Calculated properties

With DFT (PBEsol), we obtain for Ba3Zr2Nb2O12 in R-3m a density of 5.907 g/cm³, a mean distance to the nearest neighbour of 2.155 Å, a lattice constant a of 5.801 Å, a lattice constant c of 28.14 Å and a mean distance from Ba to its 12 nearest neighbours of 2.885 Å.

With r2SCAN meta-GGA, we obtain for a Mn_Li center in alpha-LiSiNO (site fraction 1/8) a net spin moment of the cell of 4 μB and a largest spin moment on one atom of 3.942 μB.

Calculations on GaScPN in I-4m2 with MACE-MPA-0 (machine-learned potential) yield a highest zone-centre vibration of the computed cell of 484.1 cm⁻¹.

With PET-OMat-S+D3(BJ) (machine-learned potential), we obtain for the (010) surface of ScNbSi2 in Pmn21 (6.9 Å film) a surface energy of 2.15 J/m².

Calculations on a neutral Al vacancy (3-fold site) in Al2Se3 in R3 (30-atom cell) with DFT (PBEsol) yield a theoretical gap between filled and empty levels of 0.000 eV.

With WC+SOC, we obtain for a neutral Va_W center (next to 8 Al and 2 Pt) in W2PtCuAl8 in P4/mmm (24-atom host supercell) a density of states within about 0.4 eV of the Fermi level of 0.362 states/eV per atom.

Calculations on a (100) slab of ordered Hf0.5Ti0.5O2 in Pmn21 (7.8 Å thick film) with DFT (PBE) yield a surface energy of 0.48 J/m².

Calculations on a (100)-oriented film of hafnium oxide (HfO2) (thickness ≈ 9 Å, Zr substituted for the outermost Hf) with DFT-LDA yield an ionization potential of 5.30 eV.

With DFT (PBEsol), we obtain for ordered Mg1.5Zn0.5SO in Cmmm (remark: doubtful) a hole mass (harmonic mean over directions) of 1.178 m_e.

With DFT (PBEsol), we obtain for ordered CdS0.5Se0.5 in R-3m (remark: doubtful) a density of states within about 0.2 eV of the Fermi level of 0.123 states/eV per atom.

With r2SCAN meta-GGA, we obtain for Se substituting for P (site 2 of 4) in In3GaP4 in R3m (6.25% Se) a lattice constant a of 4.130 Å, a lattice constant c of 40.22 Å, a mean distance from the doped site to its 4 nearest neighbours of 2.662 Å and a change in volume per atom of 1.726 %.

With r2SCAN+D3(BJ), we obtain for a sheet of CdI2-type MgI2 in P-3m1 (2 layers) an ionization potential of 6.71 eV.

Calculations on a (110) slab of ordered Hf0.5Zr0.5C in P4/mmm (9.4 Å thick film) with DFT (PBE) yield a work function of 4.00 eV.

With DFT (PBE), we obtain for a (010) slab of ordered WGe0.5Si1.5 in Amm2 (9.2 Å thick film) a mean distance to the nearest neighbour of 2.541 Å, a distance between the film's outermost nuclei of 7.517 Å and a shortest distance between two atoms of 2.493 Å.

With r2SCAN meta-GGA, we obtain for ordered In0.25Ga0.25Al0.5N in P-42m a lattice constant a of 4.557 Å and a lattice constant c of 4.558 Å.

Calculations on a (110) slab of body-centered cubic gold (9.2 Å thick film) with DFT-LDA (remark: doubtful: it includes the strain energy of another functional's geometry) yield a surface energy of 1.19 J/m². Experiment gives Au (fcc, Fm-3m) a mean surface energy of 1.4 J/m².

With DFT (PBEsol), we obtain for C14 ScFe2 a density of states within about 0.4 eV of the Fermi level of 0.951 states/eV per atom, a spin polarisation near the Fermi level of 2.90 % and a largest spin moment on one atom of 1.477 μB.

With BLYP, we obtain for the (10-10) surface of wurtzite AlP in P63mc (10.0 Å film) an electron affinity of 3.51 eV.

With PBE+D3(BJ), we obtain for a sheet of Bi2Te3 in R-3m (3 layers) an electron affinity of 4.45 eV. In the lab, Bi2Te3 (R-3m) shows an electron affinity of 5.2 eV.

With optB88-vdW, we obtain for the (001) surface of zabuyelite (Li2CO3) in C2/c (5.6 Å film) (remark: doubtful: it includes the strain energy of another functional's geometry) a surface energy of 0.41 J/m².

With r2SCAN+D3(BJ), we obtain for a neutral Va_Se center (site 1 of 3) in arsenic triselenide (As2Se3) in C2/m (supercell size: 30 atoms, chemical potential limit: As-rich) a formation energy of 1.19 eV.

Calculations on a (110) slab of fluorite-type Al2Cu (12.3 Å thick film) with DFT (PBE) yield a work function of 4.52 eV.

With HSE06@PBE, we obtain for a sheet of Li4OI2 in I4/mmm (2 layers) an ionization potential of 6.67 eV.

With DFT-LDA, we obtain for a 2D slab of 1T-titanium diselenide (3 layers thick) a work function of 5.63 eV.